compound, space group, functional, remark, B/G, longitudinal wave velocity [km/s], shear wave velocity [km/s], Debye-averaged speed of sound [km/s], Debye temperature θD [K], lower limit of lattice thermal conductivity [W/(m K)]
Ca2ScRh4As3, "P-4m2, no. 115", r²SCAN, "metallic, and in good metals electrons carry most of the heat", 2.73, 5.18, 2.57, 2.88, 327, 0.83